compound & symmetry & theory & result \\
\hline
LiHfPtGa & F-43m & DFT-LDA & atomic volume 14.6 Å^3/atom \\
SrCu₂GeP & I4mm & HSE06 hybrid DFT & electronic density of states near the Fermi level (within about 0.2 eV) 0.193 states/eV per atom \\